formula & case & functional & remark & result \\
\hline
amorphous In-Ga-Zn oxide (In:Ga:Zn = 1:1:4) & Zn atom (bonded to 4 O; 3.37 Å from the defect) at an O vacancy (charge +2; the missing O was bonded to 1 Ga and 3 Zn; nearest metals Zn at 2.2 Å, Zn at 2.4 Å, Ga at 2.4 Å, Zn at 2.6 Å and Ga at 3.1 Å) & HSE06 on r2SCAN geometries & such values missed their lab check; a learned potential made the glass & ⁶⁷Zn quadrupolar coupling constant C_Q 31.6 MHz \\
amorphous Ga-Zn-O with Ga:Zn = 1:1 & Zn atom (bonded to 4 O at 1.84 to 2.33 Å), non-defective cell, melt-quench realization 2 & r2SCAN with semicore states & such values missed their lab check; a learned potential made the glass & ⁶⁷Zn quadrupolar coupling constant C_Q -39.6 MHz \\
amorphous InGaZnO$_{4}$ with a low mass density of 5.53 g cm⁻³ & Zn atom (bonded to 5 O at 1.94 to 2.49 Å), non-defective cell, melt-quench realization 6 & LAK on r2SCAN geometries & such values missed their lab check; a learned potential made the glass & ⁶⁷Zn quadrupolar coupling constant C_Q -18.1 MHz \\
amorphous In-Ga-Zn oxide (In:Ga:Zn = 4:2:3) & Zn atom (bonded to 4 O at 1.95 to 2.04 Å), defect-free, quenched sample 5 & r2SCAN with semicore states & such values missed their lab check; a learned potential made the glass & ⁶⁷Zn quadrupolar coupling constant C_Q 17.1 MHz \\
amorphous phase of In-Ga-Zn-O with 2:1:1 cation stoichiometry & Zn atom (bonded to 4 O; 2.01 Å from the defect) at an O vacancy (charge +2; the missing O was bonded to 2 Ga and 1 Zn; nearest metals Zn at 2.0 Å, Ga at 2.2 Å, Ga at 2.3 Å, Ga at 2.5 Å and Ga at 3.3 Å) & DFT (r2SCAN) & such values missed their lab check; a learned potential made the glass & ⁶⁷Zn quadrupolar coupling constant C_Q 25.3 MHz; η$_{Q}$ 0.40 \\
amorphous In-Ga-Zn oxide (In:Ga:Zn = 1:1:2) & Zn atom (bonded to 4 O at 1.83 to 2.30 Å), defect-free, quenched sample 6 & HSE06 on r2SCAN geometries & such values missed their lab check; a learned potential made the glass & ⁶⁷Zn quadrupolar coupling constant C_Q 42.8 MHz \\
amorphous phase of In-Ga-Zn-O with 1:3:6 cation stoichiometry & Zn atom (bonded to 5 O; 3.84 Å from the defect) at an O vacancy (charge 0; the missing O was bonded to 4 Zn; nearest metals Zn at 1.6 Å, Zn at 1.7 Å, Zn at 1.8 Å, Zn at 1.9 Å and Zn at 2.7 Å) & DFT (r2SCAN) & such values missed their lab check; a learned potential made the glass & ⁶⁷Zn quadrupolar coupling constant C_Q -22.8 MHz; η$_{Q}$ 0.10 \\
amorphous In-Zn-O with In:Zn = 2:1 & Zn atom (bonded to 4 O at 1.93 to 2.09 Å), non-defective cell, melt-quench realization 1 & DFT (r2SCAN) & such values missed their lab check; a learned potential made the glass & ⁶⁷Zn quadrupolar coupling constant C_Q -21.4 MHz; η$_{Q}$ 0.56 \\